First-principles data

At the r2SCAN meta-GGA level, Ti8Sn4ON3 (space group P-3m1, No. 164) shows a n(O 2p) per atom summed over filled states of 4.9, a band center ε_2p − EF of occupied O states of -7.84 eV, a n(N 2p) per atom summed over filled states of 4.1 and a band center ε_2p − EF of occupied N states of -5.64 eV.